Calculated properties

F at a subsurface interstitial site of the Ni/Si-terminated NiSi(010) surface, axis convention b < a < c, 5.2 F atoms per nm² (3 per cell), most weakly bound atom in the most stable subsurface site at 2.15–4.3 Å, other atoms of the layer left on the surface by r2SCAN+rVV10 on rescaled rev-vdW-DF2 geometries (remark: the same calculation in rev-vdW-DF2 missed its lab check on pure metals) → relative energy vs. surface F 4.44 eV
atomic fluorine incorporated interstitially just below the (100)-oriented Rh surface, weakest-bound F at 10.4 atoms/nm² (6/cell), most stable subsurface site at depth ≤ 2.15 Å, others still adsorbed by rev-vdW-DF2 (remark: this method missed its lab check on pure metals; metastable, as a structure with another adatom moved lies lower) → relative energy vs. surface F 2.67 eV